Computed values

Compound	Space group	Theory	Remark	Result
Zr₂VCr	R3̄m	MACE-MPA-0 (machine-learned potential)	-	isotropic shear modulus μ (Hill approximation) 30.29 GPa; Young's modulus (Voigt–Reuss–Hill average) 81.84 GPa; C11 129.4 GPa; C12 68.24 GPa; C13 76.43 GPa; C33 122.5 GPa
Sc3Ir3Co3Al2In	Imm2	PET-OMat-S (machine-learned potential)	-	isotropic shear modulus μ (Hill approximation) 75.49 GPa; Young's modulus (Voigt–Reuss–Hill average) 196.2 GPa; maximum zone-centre vibrational frequency of the computational cell 317.0 1/cm; mixing energy relative to ScIrCoAl and ScIrCoIn in the F4̄3m structure 3.155 meV/atom; VRH Poisson's ratio 0.299; aggregate compressional wave velocity VP 5.196 km/s
Sr₃Sc₂O₇	I4/mmm	MACE-MPA-0 (machine-learned potential)	-	isotropic shear modulus μ (Hill approximation) 41.85 GPa; Young's modulus (Voigt–Reuss–Hill average) 111.1 GPa; C11 208.9 GPa; C12 57.03 GPa; C13 60.36 GPa; C33 191.7 GPa
TaTiW8	P-1	PET-OMAD-S (machine-learned potential)	-	isotropic shear modulus μ (Hill approximation) 97.86 GPa; Young's modulus (Voigt–Reuss–Hill average) 260.8 GPa; maximum zone-centre vibrational frequency of the computational cell 294.3 1/cm; mixing energy relative to TiW₄ and TaW₄ in the C2/m structure -0.667 meV/atom; VRH Poisson's ratio 0.333; aggregate compressional wave velocity VP 4.679 km/s
TaRh₇	Fm3̄m	PET-MAD-S 1.6 (machine-learned potential)	-	isotropic shear modulus μ (Hill approximation) 134.6 GPa; Young's modulus (Voigt–Reuss–Hill average) 341.9 GPa; C11 373.7 GPa; C12 184.8 GPa; C44 170.6 GPa; VRH Poisson's ratio 0.270
MgAuIn	F4̄3m	SevenNet-l3i5 (machine-learned potential)	-	isotropic shear modulus μ (Hill approximation) 12.33 GPa; Young's modulus (Voigt–Reuss–Hill average) 34.60 GPa; C11 74.54 GPa; C12 52.03 GPa; C44 13.10 GPa; VRH Poisson's ratio 0.403
Mg₅NiO₆	C2/m	rigid-ion Morse (force field)	-	isotropic shear modulus μ (Hill approximation) 103.2 GPa; Young's modulus (Voigt–Reuss–Hill average) 258.2 GPa; VRH Poisson's ratio 0.250; aggregate compressional wave velocity VP 8.764 km/s; aggregate shear-wave velocity VS 5.058 km/s; Debye temperature from elastic constants 790.2 K
Ga₅N₂P₂As	Imm2	MACE-MPA-0 (machine-learned potential)	-	isotropic shear modulus μ (Hill approximation) 40.67 GPa; Young's modulus (Voigt–Reuss–Hill average) 105.7 GPa; VRH Poisson's ratio 0.300; empirically predicted hardness HV 6.141 GPa; aggregate compressional wave velocity VP 5.376 km/s; aggregate shear-wave velocity VS 2.874 km/s
Cs2Rb2OBr2	I4/mmm	PBEsol	-	isotropic shear modulus μ (Hill approximation) 5.69 GPa; Young's modulus (Voigt–Reuss–Hill average) 14.96 GPa; C11 30.70 GPa; C12 5.45 GPa; C13 5.92 GPa; C33 24.56 GPa
CsRbLi2Mg2O4	Cm	MACE-MPA-0+D3(BJ) (machine-learned potential)	-	isotropic shear modulus μ (Hill approximation) 19.58 GPa; Young's modulus (Voigt–Reuss–Hill average) 51.87 GPa; maximum zone-centre vibrational frequency of the computational cell 586.4 1/cm; VRH Poisson's ratio 0.325; aggregate compressional wave velocity VP 4.395 km/s; aggregate shear-wave velocity VS 2.239 km/s
CaCuN	P42/mmc	PBEsol	-	isotropic shear modulus μ (Hill approximation) 53.39 GPa; Young's modulus (Voigt–Reuss–Hill average) 136.7 GPa; C11 268.5 GPa; C12 51.82 GPa; C13 50.11 GPa
Zr₂CrMn₂Fe	C2/m	SevenNet-0 (machine-learned potential)	-	isotropic shear modulus μ (Hill approximation) 24.17 GPa; Young's modulus (Voigt–Reuss–Hill average) 68.80 GPa; maximum zone-centre vibrational frequency of the computational cell 277.6 1/cm; mixing energy relative to Zr₂CrMn₃ and Zr₂CrFe₃ in the R3̄m structure 3.924 meV/atom; VRH Poisson's ratio 0.423; aggregate compressional wave velocity VP 4.895 km/s
Bi₇SbSe₁₂	Pm	PET-OMat-S+D3(BJ) (machine-learned potential)	-	isotropic shear modulus μ (Hill approximation) 18.77 GPa; Young's modulus (Voigt–Reuss–Hill average) 48.60 GPa; maximum zone-centre vibrational frequency of the computational cell 196.2 1/cm; mixing energy relative to Sb₂Se₃ and Bi₂Se₃ in the Pnma structure 0.375 meV/atom; VRH Poisson's ratio 0.294
MgZr2Zn	P4/mmm	PET-MAD-S 1.6 (machine-learned potential)	-	isotropic shear modulus μ (Hill approximation) 27.20 GPa; Young's modulus (Voigt–Reuss–Hill average) 72.61 GPa; C11 96.47 GPa; C12 53.48 GPa; C13 66.50 GPa; C33 94.62 GPa
La₂Br₄ICl	Amm2	PBEsol	-	isotropic shear modulus μ (Hill approximation) 8.94 GPa; Young's modulus (Voigt–Reuss–Hill average) 22.05 GPa; maximum zone-centre vibrational frequency of the computational cell 216.0 1/cm; mixing energy relative to LaBr₂I and LaBr₂Cl in the Cmcm structure 4.921 meV/atom; VRH Poisson's ratio 0.233; aggregate compressional wave velocity VP 2.292 km/s
Y₃Sc₂In₂N₇	I4/mmm	SevenNet-l3i5 (machine-learned potential)	doubtful: the cell is unstable against strain in DFT	isotropic shear modulus μ (Hill approximation) 96.90 GPa; Young's modulus (Voigt–Reuss–Hill average) 242.0 GPa; C11 295.9 GPa; C12 86.66 GPa; C13 100.6 GPa; C33 276.8 GPa
Hf₂MoAl₃	R3̄m	PET-OMat-S (machine-learned potential)	-	isotropic shear modulus μ (Hill approximation) 73.47 GPa; Young's modulus (Voigt–Reuss–Hill average) 185.4 GPa; C11 215.3 GPa; C12 91.62 GPa; C13 78.37 GPa; C33 239.1 GPa
YGaAl₃N₅	Imm2	PET-OMat-S (machine-learned potential)	doubtful: the cell is unstable against strain in DFT	isotropic shear modulus μ (Hill approximation) 58.01 GPa; Young's modulus (Voigt–Reuss–Hill average) 155.6 GPa; VRH Poisson's ratio 0.341; aggregate compressional wave velocity VP 7.557 km/s; aggregate shear-wave velocity VS 3.712 km/s; Debye temperature from elastic constants 538.9 K
Cd₅HgS₂Te₄	P3m1	Stillinger-Weber (force field)	-	isotropic shear modulus μ (Hill approximation) 22.62 GPa; Young's modulus (Voigt–Reuss–Hill average) 58.54 GPa; C11 77.86 GPa; C12 32.58 GPa; C13 29.98 GPa; C33 85.50 GPa
WPt	Pmma	PET-OMAD-S (machine-learned potential)	-	isotropic shear modulus μ (Hill approximation) 147.1 GPa; Young's modulus (Voigt–Reuss–Hill average) 380.6 GPa; VRH Poisson's ratio 0.293; aggregate compressional wave velocity VP 4.906 km/s; aggregate shear-wave velocity VS 2.653 km/s; Debye temperature from elastic constants 357.1 K
Y₃NiAg₂	P4/mmm	MACE-MPA-0 (machine-learned potential)	-	isotropic shear modulus μ (Hill approximation) 26.97 GPa; Young's modulus (Voigt–Reuss–Hill average) 71.31 GPa; C11 105.7 GPa; C12 44.39 GPa; C13 50.57 GPa; C33 97.91 GPa
HgZnCd₂SSe₃	Cm	SevenNet-0 (machine-learned potential)	-	isotropic shear modulus μ (Hill approximation) 14.00 GPa; Young's modulus (Voigt–Reuss–Hill average) 38.24 GPa; maximum zone-centre vibrational frequency of the computational cell 255.8 1/cm; mixing energy relative to HgZn₃SSe₃ and HgCd₃SSe₃ in the Cm structure 2.008 meV/atom; VRH Poisson's ratio 0.366; aggregate compressional wave velocity VP 3.397 km/s
Ta₃PtN	Pm3̄m	SevenNet-0 (machine-learned potential)	-	isotropic shear modulus μ (Hill approximation) 69.92 GPa; Young's modulus (Voigt–Reuss–Hill average) 192.2 GPa; C11 401.7 GPa; C12 180.7 GPa; C44 51.03 GPa; VRH Poisson's ratio 0.374
SnHf2SiO8	C2/m	PET-OMAD-S (machine-learned potential)	-	isotropic shear modulus μ (Hill approximation) 111.6 GPa; Young's modulus (Voigt–Reuss–Hill average) 285.6 GPa; VRH Poisson's ratio 0.280; aggregate compressional wave velocity VP 6.810 km/s; aggregate shear-wave velocity VS 3.766 km/s; Debye temperature from elastic constants 559.8 K